Simulation summary

According to r2SCAN, orthorhombic PtBaP2O7 (space group Pnma) has an energy separation ΔE to the next valence band of 0.00 eV.
According to r2SCAN, rhombohedral indium gallium fluoride In3Ga2F9 (space group R-3c) has an energy separation ΔE to the next valence band of 0.00 eV.
According to r²SCAN+rVV10, monoclinic silver palladium chloride AgPdCl3 (space group C2/m) has an energy separation ΔE to the next valence band of 0.02 eV.
According to r2SCAN, orthorhombic Cs2PtC4N4 (space group Imma) has an energy separation ΔE to the next valence band of 0.61 eV.
At the r²SCAN+rVV10 level, monoclinic potassium samarium actinium telluride K3SmAc2Te6 (space group C2/m) shows an energy separation ΔE to the next valence band of 0.00 eV.
At the r²SCAN+rVV10 level, Na3Tb2ScTe6 (space group C2/m) shows an energy separation ΔE to the next valence band of 0.00 eV.
At the r²SCAN+rVV10 level, tetragonal Fr2PoBr4Cl2 (space group I4/mmm) shows an energy separation ΔE to the next valence band of 0.34 eV.
According to r2SCAN, monoclinic sodium nickel rhodium sulfide Na2NiRh2S6 (space group C2/m) has an energy separation ΔE to the next valence band of 0.07 eV.
According to r²SCAN+rVV10, triclinic C8H20AlN3 (space group P-1) has an energy separation ΔE to the next valence band of 0.15 eV.
According to r²SCAN+rVV10, trigonal thallium calcium lanthanum bromide TlCaLaBr6 (space group P-31c) has an energy separation ΔE to the next valence band of 0.37 eV.
At the r2SCAN level, BaCa3F8 (space group Pm-3m) shows an energy separation ΔE to the next valence band of 0.32 eV.
At the r2SCAN level, AuGeP (space group R3m) shows an energy separation ΔE to the next valence band of 0.00 eV.
At the r2SCAN level, orthorhombic calcium gallium nitride Ca3GaN3 (space group Cmce) shows an energy separation ΔE to the next valence band of 0.00 eV.
At the r2SCAN level, olivine-type ErNaGeO4 shows an energy separation ΔE to the next valence band of 0.00 eV.
At the r²SCAN+rVV10 level, C2H5N4Cl (space group P21) shows an energy separation ΔE to the next valence band of 0.00 eV.
According to r2SCAN, ZnIn2SnP4 (space group I-42m) has an energy separation ΔE to the next valence band of 0.00 eV.
At the r²SCAN+rVV10 level, monoclinic C18H8S6 (space group P2_1/c) shows an energy separation ΔE to the next valence band of 0.00 eV.
At the r²SCAN+rVV10 level, C26H20B2Cl2N4O4 (space group P-1) shows an energy separation ΔE to the next valence band of 0.10 eV.
According to r2SCAN, AgW3O9F (space group Cc) has an energy separation ΔE to the next valence band of 0.00 eV.
According to r2SCAN, monoclinic Ca2Na4SiP4 (space group Cc) has an energy separation ΔE to the next valence band of 0.00 eV.
According to r²SCAN+rVV10, LiTlPm2S4 (space group Cmcm) has an energy separation ΔE to the next valence band of 0.00 eV.
At the r2SCAN level, NaAg2YF6 (space group C2/m) shows an energy separation ΔE to the next valence band of 0.00 eV.
At the r²SCAN+rVV10 level, triclinic CuC5NH3I4 (space group P-1) shows an energy separation ΔE to the next valence band of 0.16 eV.
At the r2SCAN level, hexagonal K2SiF6 (space group P63mc) shows an energy separation ΔE to the next valence band of 0.00 eV.